Calculated properties

| crystal | space group | case | functional | result |
|---|---|---|---|---|
| orthorhombic TiMoH | No. 38 | (001) in-plane biaxial strain of -0.8% | PBEsol | longest center-to-vertex distance in the H coordination polyhedron 1.826 Å; lattice strain perpendicular to the (001) planes 0.661 % |
| triclinic NaBH₈O₇ | No. 2 | - | PBE+D3(BJ) | longest center-to-vertex distance in the H coordination polyhedron 1.003 Å |
| EuH2 | Pnma | +1.5% biaxial strain in the (001) plane | PBEsol | longest center-to-vertex distance in the H coordination polyhedron 2.918 Å; lattice strain perpendicular to the (001) planes -1.019 % |
| cotunnite-type strontium hydride | - | (001) in-plane biaxial strain of -1.2% | PBE | longest center-to-vertex distance in the H coordination polyhedron 3.025 Å; lattice strain perpendicular to the (001) planes 0.733 % |
| Li2ZnTiH8 | P-1 | +1.5% uniaxial strain along [001] | PBEsol | longest center-to-vertex distance in the H coordination polyhedron 2.316 Å; ⟨ε_⊥⟩ -0.187 % |
| monoclinic Hf₂ZrTi₃H₆ | No. 6 | uniaxially strained by -1.2% along [001] | PBE | longest center-to-vertex distance in the H coordination polyhedron 2.426 Å; ⟨ε_⊥⟩ 0.344 % |